CuPd2Mg (I4/mmm), substitutional Au impurity at the Pd site (Au_Pd) (site 1 of 2), 1 in 16 | GGA-PBEsol | mean density of states in a window of roughly ±0.4 eV centred on EF: 0.259 states/eV per atom
NbAlSr2O6 (Fm-3m), substitutional Lu impurity at the Sr site (Lu_Sr), 1 in 8 | DSH (remark: doubtful) | net magnetic moment of the simulation cell (spin only): 1 μ_B
Pt2YCa (P4/mmm), (110) face, 9.8 Å film | vdW-DF-C09 | mean density of states in a window of roughly ±0.2 eV centred on EF: 0.512 states/eV per atom
CrTi2Si2 (P4/mbm) | SevenNet-0 (machine-learned potential) | formation enthalpy: -0.7 eV atom⁻¹